First-principles data

## GaAlSb2 in No. 115, Ti_Ga, atomically ordered alloy, growth limit most favourable to defect formation, titanium and gallium chemical potentials of -1.04 and -0.25 eV, respectively, measured from the elements
r2SCAN+rVV10 with HSE06 band edges results
remark: not checked against measurements
formation energy at the VBM for charge state +1: 1.39 eV
formation energy at the VBM for charge state 0: 1.68 eV
formation energy at the VBM for charge state -1: 2.53 eV
defect formation energy E^f for a mid-gap Fermi level: 1.68 eV